Computed values

| Compound | Space group | System | Theory | Remark | Result |
|---|---|---|---|---|---|
| tetragonal AgKSe(100) surface | P4/nmm, #129 | 17.8 Å film | DFT-HSE06 | - | theoretical direct gap E_g,dir 1.341 eV |
| monoclinic Zn3Rh2Ca4 | C2/m, #12 | - | DFT-r2SCAN | - | unit cell dimension a 15.79 Å; unit-cell edge length b 3.988 Å; length of lattice vector c 7.091 Å; density 4.443 g/cm³; mean nearest-neighbour distance 2.698 Å; conventional unit cell angle β 109.7 ° |
| tetragonal Rb2TeCl2Br4 | I4/m, #87 | Sb on the Te site (SbTe), 1 in 4 | DFT-HSE06 | - | ΔE_sub -0.69 eV |
| tetragonal ordered La3In0.75Al0.25 | P4/mmm, #123 | neutral In vacancy defect (VIn) (site 2 of 2), 32-atom cell | DFT-r2SCAN | - | average displacement of first-nearest-neighbor atoms away from the defect site 0.026 Å; greatest distance moved by any host atom 0.077 Å |
| B8 BaO | - | W on the Ba site (WBa), 1 in 18 | r²SCAN+D3(BJ) | doubtful: the moment doesn't fit the electron count, so bands are partly filled on this k-mesh | total magnetization of the cell 2.75 μ_B; largest on-site spin moment 1.246 μ_B |
| orthorhombic Mg5Sb(100) surface | Cmmm, #65 | 11.1 Å film | PBEsol+D3(BJ) | - | theoretical bandgap energy 0.00 eV |
| Ti3W2Zn | P4/mmm | - | DFT-HSE06 | doubtful: it includes the strain energy of another functional's geometry | ΔE_f 0.01 eV atom⁻¹ |
| LaPd2Hg2 | Fmmm | - | DFT (LDA) | - | theoretical bandgap energy 0.00 eV |
| PdCrO4 | Cmmm | - | TM | - | magnetic moment 0.32 μB per atom |
| rhombohedral CaLi4Sb2 | R-3m, #166 | Mn on the Li site (MnLi) (11-fold site), 1 in 28 | HSE06+SOC | doubtful: the k-mesh, or the interpolation on it, may be too coarse | theoretical largest spacing between adjacent energy levels near the Fermi level 0.625 eV; total magnetization of the cell 3.996 μ_B |
| tetragonal CuRh3Mg4 | I4/mmm, #139 | - | SevenNet-0 (machine-learned potential) | - | ΔE_f -0.42 eV atom⁻¹ |
| CrPt2 | Fmmm | - | DFT-r2SCAN | - | unit cell dimension a 3.882 Å; unit-cell edge length b 3.890 Å; length of lattice vector c 11.55 Å |